Calculated properties

When FeV₃ (Pm3̄n, #223) is calculated with r²SCAN, the shortest V–V distance is 2.32 Å and the first-neighbor distance r(V–Fe) is 2.59 Å.
We ran HSE06 on IrSiS (P2₁/c, #14) and found that its theoretical band gap is 1.81 eV.
We ran r2SCAN+rVV10 on ordered SiSe₁.₅S₀.₅ (Cm, #8) and found that its energy above the hull (EAH) is 17 meV atom⁻¹, its atomization energy per atom is 4.02 eV per atom and its crystal density is 3.31 g/cm³.
We ran HSE06 on RbSO₂Br (Pmmn, #59) and found that its theoretical band gap is 2.71 eV.